Computed values

At the r²SCAN with HSE06 band edges level, a Vac_S center in Ga2Cu2TeS3 (C2, #5) (site 4c at 0.25 0.28 0.75) (remark: further charges may be stable) shows an E_ZPL (hole capture, initial charge -1) of 1.36 eV, a relaxation energy for hole capture in charge state -1 of 0.51 eV, a luminescence peak if a centre of charge -1 captures a hole radiatively of 0.85 eV and an emission FWHM at 300 K for hole capture in charge state -1 of 0.38 eV. According to r²SCAN with HSE06 band edges, Al vacancy in YAlTeO6 (P-31c) has a ZPL (e⁻ capture at q = -2) of 3.04 eV, a Franck-Condon shift d_FC for capture of an electron by a center of charge -2 of 1.45 eV, an average vibrational quantum for electron capture by a centre of charge -2 of 56 meV, a lower bound on the electron–phonon coupling strength (Huang–Rhys S) for electron capture at defect charge -2 of 26.1, a classical barrier for electron capture by multiphonon emission at a center of charge -2 of 0.43 eV and a luminescence peak if a centre of charge -2 captures an electron radiatively of 1.59 eV. At the r²SCAN with HSE06 band edges level, O on Te's site in Nb3Sb2Te5 (I-43m) (site 12d at 0.25 0.5 0) shows a ZPL (e⁻ capture at q = +1) of 0.83 eV, a Franck-Condon shift d_FC for capture of an electron by a center of charge +1 of 0.09 eV, an average vibrational quantum for electron capture by a centre of charge +1 of 40 meV, a lower bound on the electron–phonon coupling strength (Huang–Rhys S) for electron capture at defect charge +1 of 2.1, a classical barrier for electron capture by multiphonon emission at a center of charge +1 of 1.62 eV and a luminescence peak if a centre of charge +1 captures an electron radiatively of 0.75 eV. According to r²SCAN with HSE06 band edges, Si on N's site in BaSiN2 (Cmce) (site 8f at 0 0.1 0.42) (remark: further charges may be stable) has an E_ZPL (hole capture, initial charge -1) of 2.09 eV, a relaxation energy for hole capture in charge state -1 of 0.45 eV, an average phonon energy for hole capture in charge state -1 of 72 meV, a lower bound on the Huang–Rhys factor S for hole capture in charge state -1 of 6.3, a ΔE_b (classical, nonradiative hole capture, q = -1) of 1.48 eV and a luminescence peak if a centre of charge -1 captures a hole radiatively of 1.64 eV.